Simulation summary

[PET-MAD, by classical dynamics] Cs2 Mg3 P4 Sn1 (Ibam), temperature: 1200: mean linear thermal expansion coefficient from 300 to 1200 K by molecular dynamics with a universal interatomic potential = 22.9 ppm/°C
[r²SCAN+rVV10] Ge1 Sc1 Te3 (R-3): formation energy per atom = -0.77 eV per atom
[r2SCAN meta-GGA] Bi3 Pd1 (Im-3): net spin moment = 0.00 μB/atom
[r²SCAN+rVV10] As2 F12 Pd1 (P-1): V/N = 12.2 Å³ per atom
[r2SCAN meta-GGA] Al3 Pd4 (R-3): V/N = 14.3 Å³ per atom
[r2SCAN meta-GGA] C3 Ga2 Zr5(01-12) slab (R-3m): work function = 3.36 eV
[r2SCAN meta-GGA] Ca7 O32 Pd1 Sn16 (Cm): K0 = 76 GPa
[HSE06 hybrid DFT] Ca3Mo2O7 (Cmc21): formation energy per atom = -2.52 eV per atom
[r2SCAN meta-GGA] Co2 Li1 Ni5 (Fmm2): K0 = 182 GPa
[r²SCAN+rVV10] Nd3 Se4(100) slab (I-43d): specific surface energy = 0.80 J/m^2
[HSE06 hybrid DFT] argyrodite (Ag8GeS6): calculated minimum direct band gap = 1.53 eV, calculated Eg (with SOC) = 1.52 eV, density = 6.05 g/cc, decomposition energy (negative if stable) = -17 meV atom⁻¹; vs experimental value: band gap 1.39 eV (single crystal, photocurrent quantum yield spectra), band gap 1.4 eV (single crystal), density 6.26 g/cm³ (argyrodite)
[the study of doping limits (r²SCAN, against HSE06's band edges)] Ga2Te3 (Cc): n-type pinning energy below the CBM = 0.17 eV, p-type doping limit above the VBM = -0.18 eV, min(n-type doping limit below CBM, p-type doping limit above VBM) = -0.18 eV
[the study of adsorption in HSE06 (starting from r²SCAN's structures)] barite-type BaMnO4(210) slab: hydrogen adsorption energy calculated with the HSE06 hybrid functional = -1.91 eV
[r2SCAN meta-GGA] B1 Hf3 N2 (Cmcm): net spin moment = 0.00 μB/atom
[r²SCAN+rVV10] I1 Mo3 S3 (R-3): net spin moment = 0.00 μB/atom
[r²SCAN+rVV10] Mn2 Se6 Ta1 (C2/m): shear modulus μ = 22 GPa, Young's modulus of elasticity = 55 GPa
[HSE06 with spin-orbit coupling] In2 S4 Sc1 (C2/m): difference between the direct and fundamental band gaps (HSE06+SOC) = 0.24 eV, HSE06 band gap reduction due to spin-orbit coupling = 0.00 eV
[r²SCAN+rVV10] Mg2Hg2CdSe5 (I-4m2): shear modulus μ = 15 GPa, Young's modulus of elasticity = 40 GPa
[r2SCAN meta-GGA] rock-salt MnN (Fm-3m), (100) surface (remark: on (100), next to Mn and N): r2SCAN activation energy for H2 dissociation from the gas phase = 1.109 eV, r²SCAN co-adsorption energy of adjacent H2 fragments = 0.53 eV, transition-state (TS) energy for H2 splitting at the r2SCAN level = 1.11 eV
[r2SCAN meta-GGA] Hf3 Si4 Zr2(101) slab (P4_12_12): work function = 4.43 eV
[HISS] ScIn8(AsF6)7F6 (R-3): band gap calculated with HISS = 2.59 eV
[DFT-LDA] C1 Hf6(2-1-11) slab (P-31m): specific surface energy = 2.11 J/m^2
[r²SCAN+rVV10] AcN (P63mc), (11-20) surface: valence band maximum below the vacuum level = 1.86 eV
[HSE06 hybrid DFT] NdBiO4 (C2/c) (remark: 4f levels left out): calculated bandgap energy = 2.30 eV